Calculated properties

1. BaCoTe2O8 (C2/m), (100) face, 12.7 Å film: HLE16 largest spin moment on one atom 2.677 μB
2. CuInAl4O8 (F-43m), neutral Cu antisite on the In site, 56-atom cell: SCAN+rVV10 net spin moment of the cell 2 μB, largest spin moment on one atom 0.357 μB